Simulation summary

| crystal | space group | case | theory | remark | result |
|---|---|---|---|---|---|
| monoclinic ZrO2 | P21/c | Cl on O's site next to Nb on Zr's site, charge 0, spin 1, on the O site with 3 Zr at a mean 2.09 Å, about C1 symmetry, nucleus: O with 3 Zr at 2.15 to 2.24 Å and 1 Nb at 2.24 Å, 2.24 Å from the atom with the most spin | DFT-HSE06 | - | ¹⁷O principal hyperfine coupling constant (smallest in magnitude) -1.05 MHz; oxygen-17 hyperfine interaction tensor eigenvalue with the middle absolute value 1.05 MHz; largest-magnitude principal value of the ¹⁷O hyperfine tensor 3.54 MHz; core spin-polarisation contribution to A_iso(¹⁷O) 0.55 MHz |
| reaction MoO(acac)2(OH)* → MoO(acac)2* + OH* on Mo(111) | - | acac: acetylacetonate | rev-vdW-DF2 | this method puts whole depositions too far uphill; close to its periodic image, so may depend on the cell's size | ΔE of reaction with adsorbates at infinite separation 0.09 eV |
| amorphous In-Ga-Zn oxide (In:Ga:Zn = 1:2:1) | - | O atom (bonded to 2 In and 2 Zn; 2.99 Å from the defect) at an O vacancy holding one H (charge +1; as H on metal; the missing O was bonded to 2 Ga and 1 Zn; nearest metals Ga at 1.7 Å, Zn at 2.2 Å, Ga at 2.9 Å, Ga at 3.0 Å and Zn at 3.3 Å) | DFT-r2SCAN | such values missed their lab check; a learned potential made the glass; includes a lasting rearrangement of the glass; the sign means little, as η is near 1 | ¹⁷O C_Q 1.70 MHz; quadrupolar asymmetry 0.97 |
| thermal ALD of MoSi₂ on Si-terminated hexagonal MoSi₂(101̄1) by sequential exposure to MoI₄, Si₂Cl₆ and H₂ | - | doses: 10 Pa for 2 s then 100 Pa for 10 s then 100 Pa for 10 s, with 5 s purges | a mean-field microkinetic model on optB88-vdW//rev-vdW-DF2 (worse than guessing on published processes) | this model missed its lab check; growth from the precursor alone may be false; saturation is unsure, as dense layers rebuild the surface; unlimited, CVD-like growth from an endless supply of gas, off the film's composition, with solid MoI2 favoured | net Mo loading per cycle at T = 200 °C 6.8 atoms/nm²; net Si loading per cycle at T = 200 °C 0.00 atoms/nm²; net Mo loading per cycle at T = 300 °C 550 atoms/nm²; net Si loading per cycle at T = 300 °C 0.053 atoms/nm²; net Mo loading per cycle at T = 400 °C 13000 atoms/nm²; net Si loading per cycle at T = 400 °C 0.45 atoms/nm² |
| strontium and germanium co-doped zinc blende GaN, 12.5 at.% Sr and 12.5 at.% Ge on the cation sublattice | - | stress-free, Ga₃₆Sr₆Ge₆N₄₈ SQS supercell, one configuration | r2SCAN+rVV10 | - | mean qB(Ga) 1.63 e; mean qB(Ge) 2.02 e; mean qB(Sr) 1.44 e; mean qB(N) -1.65 e |
| TaSi₂ (tantalum disilicide) | P6₂22 | one C atom captured by the Ta monovacancy, relative to the defect-free crystal, C adjacent to 4 Si, CH₄ as C source and H₂ as by-product, pure Ta as reservoir for the removed Ta | DFT-r2SCAN | not checked against measurements | solution energy E_sol excluding zero-point energy 7.15 eV; ZPE-corrected solution energy 6.58 eV |
| amorphous multicomponent oxide with In, Ga and Zn cations in a mole ratio of 1:4:1 | - | Zn atom (with a share of the trapped electrons; neighbours O at 1.92, 1.99 and 2.04 Å; nearest metal Zn at 2.51 Å; 1.68 Å from the defect) at an O vacancy (charge 0; the missing O was bonded to 1 In, 1 Ga and 2 Zn; nearest metals Zn at 1.7 Å, In at 1.7 Å, Zn at 1.8 Å, Ga at 2.4 Å and Ga at 3.6 Å) | LAK on r2SCAN geometries | such values missed their lab check; a learned potential made the glass | zinc-67 quadrupolar coupling C_Q 15.3 MHz; quadrupolar asymmetry 0.74 |
| SiO2 on the polar faces of 4H-SiC | - | C atom (bonded to 3 Si at 1.79 to 1.80 Å; 2.0 Å from the defect's centre; 5.9 Å into the 4H-SiC from the interface at the C face (000-1) of 4H-SiC) at a Si vacancy (charge -2; spin moment 2 μB; 3.8 Å into the 4H-SiC from the interface at the C face (000-1) of 4H-SiC) in a stack | DFT-HSE06 | one small model of the interface | ground-state C partial charge from intrinsic atomic orbitals -1.14 e |
| hydroxylated α-Al₂O₃(0001) surface with 15.3 bridging OH groups per nm² | - | Cl atom (in Cl2Hf; bonded to Hf; one of 2 alike) of the adsorbed product of the step O-H* + O-HfCl3* → (O)2HfCl2* + HCl (earlier: HfCl4 binds at O-H and loses Cl as HCl), adsorbed at a surface density of 0.73 × 10¹⁴ per cm² | HSE06 ΔSCF on r2SCAN+rVV10 geometries | its lab check passed, but had no case like this; the product may have lower forms | Cl 2p3/2 core-level binding energy (CLBE, from the surface's pre-adsorption vacuum level, aligned to one measured peak) 202.67 eV |
| interstitial nitrogen near the interface between amorphous Al₂O₃ and the underlying amorphous InGaZnO₄ | - | 1.1 Å into the amorphous InGaZnO4 from interface 1, bonded to 1 Ga + 2 O at charge +3, bonded to 1 Al + 1 Ga + 1 O + 1 Zn at charge -1, Fermi level at the VBM of amorphous InGaZnO4, against N2 molecules | HISS | one site in one model; not converged with the cell's size; not checked against measurements | ΔEf, charge state +3 -5.13 eV |
| one extra Fe atom in organosilicate glass (SiCOH) with a 1:1 methyl:Si ratio | - | total cell charge +1, mean over cells of the lowest-energy site | DFT-r2SCAN | the glass is a bond-switching model | electrons lost by Fe according to Bader charge analysis 0.86 e; total magnetic moment 3 μB |
| polar Pca2₁ phase of ZrO₂ with 6.25 cat.% Ge and 6.25 cat.% Sn | - | zero pressure, single Zr₂₈Ge₂Sn₂O₆₄ SQS realization, uniform (no nucleation or domain walls) switching via Pbcm with through-plane O displacement past the cations | HSE06 on r2SCAN+rVV10 geometries | not checked against measurements | polarization reversal barrier 186.9 meV per formula unit |
| α-cristobalite SiO2(101) with 4.9 single silanols per nm² | - | band of the rock of CH3 bonded to N (the 2nd highest in wavenumber of 3 such; 2 modes per cell) at the reacting site after the step O-Mo(NMe2)3* → O-MoH(NMe2)2* + MeN=CH2 (earlier: Mo(NMe2)4 binds at O-H and loses NMe2 as HNMe2), 1.6 nm² cell | DFT-PBEsol | not checked against measurements; the product may have lower forms | IR intensity per cell with the field normal to the surface 2.0 km/mol |
| clean Ru(0001) | - | band of the symmetric Ru-B stretch of B bonded to three Ru (one mode per cell) at the reacting site after the step BH3 → BH2* + H*, 1.0 nm² surface cell | r2SCAN+rVV10 | such values missed their lab check in r2SCAN+rVV10; the product may have lower forms | ν̃_harm 550 cm-1; harmonic wavenumber ν̃ of the deuterated analogue (D instead of H) 539 cm-1 |
| interstitial O near the interface of amorphous HfO2 on amorphous SiO2 | - | 3.4 Å into the amorphous HfO2 from interface 2, bonded to 2 O at charge +2, bonded to 4 Hf at charge -2 | DFT-r2SCAN | one site in one model; its depth differs with its charge; the same calculation in HSE06 missed its lab check | effective correlation energy U_eff at charge state 0 2.34 eV |
| GaSb (F-43m) with 6.25% of the Sb atoms replaced by Te (1.1×10²¹ cm⁻³) | - | neutral dopants in a periodic supercell, lattice constants fixed at the undoped r2SCAN+rVV10 values, without SOC | TASK on r2SCAN geometries | not checked against measurements | doped-to-undoped band velocity ratio at the Fermi surface, corrected for supercell band folding 0.98; spectral weight of the band crossing EF after unfolding 91 %; site-projected band weight on Te (Fermi surface) 5.9 %; Fermi-surface band character from the original atom on the dopant site, before substitution 3.3 % |
| amorphous Ga-Zn-O with Ga:Zn = 1:2 | - | Zn atom (bonded to 4 O; 3.90 Å from the defect) at interstitial H (charge -1; as a hydroxyl; nearest metals Zn at 2.5 Å, Ga at 2.5 Å, Zn at 2.6 Å, Zn at 2.7 Å and Zn at 3.0 Å) | LAK on r2SCAN geometries | such values missed their lab check; a learned potential made the glass; metals trap two of the electrons, and in HSE06 such forms are almost never as stable as charge +1; includes a lasting rearrangement of the glass | zinc-67 quadrupolar coupling C_Q 29.5 MHz |
| ferroelectric orthorhombic hafnium oxide | - | Ta substituting for Hf, charge 0, spin 1/2, about C1 symmetry, nucleus: Ta with 7 O at 2.02 to 2.25 Å, part of the defect and with the most spin | DD-PBE0 on HSE06 geometries | the electron may be partly the host's own | spin density integrated over the atom's Voronoi cell 0.699 electrons |
| Pb_1 on Pt(100) | - | - | DFT-PBEsol | the same calculation in r2SCAN+rVV10 missed its lab check on metal adatoms | adsorption energy relative to the free atom (negative = bound) -5.686 eV |
| clean θ-TaN(0001) slab terminated in Ta | - | ordered monolayer of the thiol C4H10S (R-SH → RS* + ½ H2, R = butyl) | optB88-vdW on rev-vdW-DF2 geometries | not checked against measurements; the uncoated surface has a lower, rebuilt form; a small difference, which magnifies errors | differential reaction energy per molecule from 3.84 to 4.48 molecules/nm² (negative = favorable) -3.5 eV; differential reaction energy per molecule from 4.48 to 5.38 molecules/nm² (negative = favorable) -1.5 eV |
| product complex of the vapor-phase ligand redistribution TiHCl₃ + SiH₄ → TiH₂Cl₂ + SiH₃Cl | - | multiplicity = 1 | ωB97X-D3(BJ) | - | r_Ti–Cl (bond cleaved in the reaction) 2.54 Å; Ti–Cl Mayer BO (bond cleaved in the reaction) 0.40; r_Si–H (bond cleaved in the reaction) 2.54 Å; Si–H Mayer BO (bond cleaved in the reaction) 0.06; titanium–hydrogen distance for the bond that the reaction forms 1.67 Å; Mayer bond order for the titanium–hydrogen bond established in the course of the reaction 0.84 |
| H at the coincidence interface of Cu(111) with Al-terminated wurtzite AlN(0001) | - | one solute atom per 0.72 nm², matched at 13:9 surface cells, rotated by 13.9°, AlN strained by -2.2% and -2.2% | DFT-r2SCAN | not checked against measurements; an idealized interface, with no sites tried inside the AlN | minimum segregation energy over all sites, relative to an interstitial site in bulk Cu (negative if bound) -0.38 eV |
| ZnS in the cubic F-43m structure with 6.25% of the S atoms replaced by Br (1.6×10²¹ cm⁻³) | - | without spin-orbit coupling, periodic arrangement of neutral dopant atoms, undoped bulk r2SCAN cell dimensions | LAK on r2SCAN geometries | the same calculation in HSE06 missed its lab check | calculated doping-induced band gap change between the host-like band edges 0.007 eV |
| the reaction CHCHCCHCHCHCC* + O* → CHCHCCCHCHCC* + OH* on Rh(100) | - | - | rev-vdW-DF2 | not checked against measurements | ΔE of reaction with adsorbates at infinite separation 0.21 eV |
| BN (boron nitride) | F4̄3m | N-vacancy-assisted migration of N-site O, path: the lowest for long-range travel, charge +2 | DFT-HSE06 | the pair may not be bound; a rival form or path lies close; not checked against measurements | volume of migration, defined as +∂Em/∂p 5.3 Å^3; minimum ∂Em/∂ε_biax over orientations, (001) plane, tensile strain positive -399 meV/%; maximum ∂Em/∂ε_biax over orientations, (001) plane, tensile strain positive 48 meV/%; smallest signed change in migration barrier per unit tensile strain over all orientations, uniaxial stress along [110] -224 meV/%; maximum strain derivative of the migration barrier over orientations, uniaxial stress along [110] (tensile strain positive) 159 meV/% |
| SiHI2 adsorbed on Si-terminated C54-TiSi2(111) precovered with 3.7 N(CH3)2 per nm² | - | 1.36 nm² cell | rev-vdW-DF2 | the layer rearranges into a higher form than its reference, and a lower one may exist | shortest Si–Ti bond length between adsorbate and surface 2.56 Å; shortest adsorbate-surface Si-Si bond length 2.76 Å; longest intra-adsorbate I-Si bond length 2.71 Å; Si–H bond length in the adsorbate 1.50 Å |
| Si–O bond scission of Si(OH)₂–O by HF together with H₃PO₄ in water, cyclic Si(OH)₂O(SiH₂O) (cluster model for strained SiO₂) | - | extra explicit H2O: 3, etchant: 1 mol/L, preassociated, mechanism: associative | PBE0-D3(BJ)/SMD//B3LYP-D4 | this method missed its lab check; the change with temperature is unreliable | log₁₀(k_TST/s⁻¹) per bond (80 °C, [preassociated etchant] = 1 M) 8.1; log₁₀(k_TST/s⁻¹) per bond (160 °C, [preassociated etchant] = 1 M) 7.2 |
| PdSi (palladium monosilicide) | Pnma | self-supporting film (orientation (100), thickness 1.12 nm), 16 atomic planes, Si termination top and bottom, bulk-truncated d12(Si–Pd) = 0.97 Å, 300 K, I ∥ [010] | PBEsol + non-self-consistent spin-orbit coupling on rescaled r2SCAN geometries | not checked against measurements | ballistic conductance per unit width at E − EF = -0.2 eV 6.86 G₀/nm; ballistic conductance per unit width at E − EF = -0.1 eV 6.49 G₀/nm; ballistic conductance per unit width at E − EF = +0.1 eV 5.66 G₀/nm; ballistic conductance per unit width at E − EF = +0.2 eV 5.26 G₀/nm |
| aqueous-phase Si–N bond cleavage by H2O in the silicon nitride model cluster SiF₃-NHSiH₃ | - | extra explicit H2O: 2, medium: pure water, path: associative, not the lowest found | ωB97M-V/SMD//B3LYP-D4 | this method missed its lab check; rough, as a constrained structure stands in for a saddle; ωB97M-V's Si-N barriers are far below those from measured etch rates | largest free energy barrier at 25 °C measured from the reactants or any preceding minimum 46.2 kJ/mol |
| Al₃Ni₂ | P3̄m1 | one P atom captured by the Al monovacancy, most favorable of the nonequivalent Al sites, P surrounded by 5 Ni and 6 Al, counting the cost of creating the vacancy, chemical potentials of P from gaseous P2 and of Al from its elemental phase | RPBE on rescaled r2SCAN geometries | not checked against measurements | solution energy E_sol excluding zero-point energy -0.11 eV; zero-point-corrected dissolution energy (zero-point term from r²SCAN) -0.09 eV |
| B diffusion along the Σ5 (310)[001] symmetric tilt grain boundary in fcc Ir | - | - | DFT-PBEsol | the same calculation in r2SCAN missed its lab check | interstitial B migration energy along [001] 1.27 eV; interstitial B migration energy along [13̄0] 1.17 eV |
| clean silicon (100) surface with p(2×2) dimer buckling | - | band of the bend of CH bonded to two C and Hf (mixed with the skeletal bend at CH bonded to two C and Hf; the 6th highest in wavenumber of 6 such; 4 modes per cell) at the reacting site after the step HfCp(NMe2)3 → Hf(C5H5)(NMe2)2* + NMe2*, 1.2 nm² surface cell | rev-vdW-DF2 | not checked against measurements; the product may have lower forms | IR intensity per cell with the field normal to the surface 7.6 km/mol |